DFT results

We ran HSE06 on LiSrCaMg2AlN4 (P21/m) and found that its calculated band gap is 3.46 eV.
When MgTi4C2N3 (P3m1) is calculated with r²SCAN, the energy of formation is -1.34 eV/atom.
When an interstitial hydrogen atom (H(i)) in KIn4 (I4/mmm) is calculated with r²SCAN (remark: in a cell of 10 atoms), the binding energy of one added H atom is -0.35 eV and the volume that one added H atom takes up is 10.6 Å³.
When the (111) surface of TiZnGa2 (P4/mmm) is calculated with r²SCAN, the work function is 4.56 eV.